Q: What does r2SCAN+rVV10 give for glassy Al-Ba-Si-La-O-N (cation ratio Al:Ba:Si:La = 50:24:18:8, N/(N+O) = 0.22) (remark: a learned potential made the glass)?
A: The harmonic heat capacity (100 K) is 0.199 J/(g K), the harmonic heat capacity (150 K) is 0.292 J/(g K), the harmonic heat capacity (200 K) is 0.370 J/(g K), the harmonic heat capacity (250 K) is 0.433 J/(g K), the harmonic heat capacity (300 K) is 0.482 J/(g K) and the harmonic heat capacity (400 K) is 0.552 J/(g K).

Task: estimate the r2SCAN+rVV10 result for glassy SnGeInZnOx (Sn:Ge:In:Zn = 62:16:11:11) (remark: a learned potential made the glass).
Answer: harmonic heat capacity (100 K) 0.167 J/(g K), harmonic heat capacity (150 K) 0.248 J/(g K), harmonic heat capacity (200 K) 0.311 J/(g K), harmonic heat capacity (250 K) 0.359 J/(g K), harmonic heat capacity (300 K) 0.395 J/(g K) and harmonic heat capacity (400 K) 0.441 J/(g K)

Q: What does r2SCAN+rVV10 give for glassy Ge–Sb–Se (38 at.% Ge, 25 at.% Sb and 37 at.% Se) (remark: a learned potential made the glass)?
A: The harmonic heat capacity (100 K) is 0.206 J/(g K), the harmonic heat capacity (150 K) is 0.243 J/(g K), the harmonic heat capacity (200 K) is 0.260 J/(g K), the harmonic heat capacity (250 K) is 0.268 J/(g K), the harmonic heat capacity (300 K) is 0.273 J/(g K) and the harmonic heat capacity (400 K) is 0.279 J/(g K).

Task: estimate the r2SCAN+rVV10 result for glassy Ge–Te (44 at.% Ge and 56 at.% Te) (remark: a learned potential made the glass).
Answer: harmonic heat capacity (100 K) 0.190 J/(g K), harmonic heat capacity (150 K) 0.215 J/(g K), harmonic heat capacity (200 K) 0.225 J/(g K), harmonic heat capacity (250 K) 0.231 J/(g K), harmonic heat capacity (300 K) 0.234 J/(g K) and harmonic heat capacity (400 K) 0.237 J/(g K)

Task: estimate the r2SCAN+rVV10 result for glassy Si-Al-Zr-B-O-N (cation ratio Si:Al:Zr:B = 42:23:23:12, N/(N+O) = 0.44) (remark: a learned potential made the glass).
Answer: harmonic heat capacity (100 K) 0.194 J/(g K), harmonic heat capacity (150 K) 0.324 J/(g K), harmonic heat capacity (200 K) 0.437 J/(g K), harmonic heat capacity (250 K) 0.532 J/(g K), harmonic heat capacity (300 K) 0.610 J/(g K) and harmonic heat capacity (400 K) 0.723 J/(g K)

Q: What does r2SCAN+rVV10 give for glassy SiB (atomic ratio Si:B = 89:11, 2.244 g/cm3) (remark: a learned potential made the glass)?
A: The harmonic heat capacity (500 K) is 0.869 J/(g K) and the harmonic heat capacity (600 K) is 0.893 J/(g K).

Q: What does DFT (r2SCAN) give for non-crystalline Fe–Al–B (72 at.% Fe, 5 at.% Al and 23 at.% B) (remark: a learned potential made the glass)?
A: The harmonic heat capacity (100 K) is 0.230 J/(g K), the harmonic heat capacity (150 K) is 0.338 J/(g K), the harmonic heat capacity (200 K) is 0.405 J/(g K), the harmonic heat capacity (250 K) is 0.449 J/(g K), the harmonic heat capacity (300 K) is 0.478 J/(g K) and the harmonic heat capacity (400 K) is 0.512 J/(g K).

Q: What does r2SCAN+rVV10 give for glassy Si-B-O-N (cation ratio Si:B = 80:20, N/(N+O) = 0.5) (remark: a learned potential made the glass)?
A: The harmonic heat capacity (100 K) is 0.207 J/(g K), the harmonic heat capacity (150 K) is 0.362 J/(g K), the harmonic heat capacity (200 K) is 0.503 J/(g K), the harmonic heat capacity (250 K) is 0.626 J/(g K), the harmonic heat capacity (300 K) is 0.732 J/(g K) and the harmonic heat capacity (400 K) is 0.894 J/(g K).

Task: estimate the r2SCAN+rVV10 result for glassy TaYHfOx (Ta:Y:Hf = 58:31:11) (remark: a learned potential made the glass).
Answer: harmonic heat capacity (100 K) 0.138 J/(g K), harmonic heat capacity (150 K) 0.202 J/(g K), harmonic heat capacity (200 K) 0.252 J/(g K), harmonic heat capacity (250 K) 0.289 J/(g K), harmonic heat capacity (300 K) 0.316 J/(g K) and harmonic heat capacity (400 K) 0.352 J/(g K)

Q: What does r2SCAN+rVV10 give for amorphous Ge11Si5Te68Se16 (remark: a learned potential made the glass)?
A: The harmonic heat capacity (100 K) is 0.178 J/(g K), the harmonic heat capacity (150 K) is 0.200 J/(g K), the harmonic heat capacity (200 K) is 0.211 J/(g K), the harmonic heat capacity (250 K) is 0.217 J/(g K), the harmonic heat capacity (300 K) is 0.220 J/(g K) and the harmonic heat capacity (400 K) is 0.224 J/(g K).

Task: estimate the r2SCAN+rVV10 result for glassy Ge–Te–Se (50 at.% Ge, 19 at.% Te and 31 at.% Se) (remark: a learned potential made the glass).
Answer: harmonic heat capacity (500 K) 0.289 J/(g K) and harmonic heat capacity (600 K) 0.290 J/(g K)

Q: What does r2SCAN+rVV10 give for glassy GeInSnZnOx (Ge:In:Sn:Zn = 30:29:29:12) (remark: a learned potential made the glass)?
A: The harmonic heat capacity (500 K) is 0.484 J/(g K) and the harmonic heat capacity (600 K) is 0.500 J/(g K).

Task: estimate the r2SCAN+rVV10 result for amorphous Ta52Ba19Ti17Zr12 oxide (remark: a learned potential made the glass).
Answer: harmonic heat capacity (100 K) 0.150 J/(g K), harmonic heat capacity (150 K) 0.216 J/(g K), harmonic heat capacity (200 K) 0.267 J/(g K), harmonic heat capacity (250 K) 0.306 J/(g K), harmonic heat capacity (300 K) 0.335 J/(g K) and harmonic heat capacity (400 K) 0.372 J/(g K)

Q: What does r2SCAN+rVV10 give for glassy LaAlTaOx (La:Al:Ta = 55:40:5) (remark: a learned potential made the glass)?
A: The harmonic heat capacity (500 K) is 0.469 J/(g K) and the harmonic heat capacity (600 K) is 0.484 J/(g K).

Q: What does r2SCAN+rVV10 give for glassy (Zr₀.₆₁Hf₀.₃₉)O₂ (remark: a learned potential made the glass)?
A: The harmonic heat capacity (100 K) is 0.143 J/(g K), the harmonic heat capacity (150 K) is 0.221 J/(g K), the harmonic heat capacity (200 K) is 0.282 J/(g K), the harmonic heat capacity (250 K) is 0.328 J/(g K), the harmonic heat capacity (300 K) is 0.361 J/(g K) and the harmonic heat capacity (400 K) is 0.402 J/(g K).

Task: estimate the r2SCAN+rVV10 result for glassy Ge–As–Te (35 at.% Ge, 33 at.% As and 32 at.% Te) (remark: a learned potential made the glass).
Answer: harmonic heat capacity (100 K) 0.198 J/(g K), harmonic heat capacity (150 K) 0.233 J/(g K), harmonic heat capacity (200 K) 0.249 J/(g K), harmonic heat capacity (250 K) 0.258 J/(g K), harmonic heat capacity (300 K) 0.262 J/(g K) and harmonic heat capacity (400 K) 0.267 J/(g K)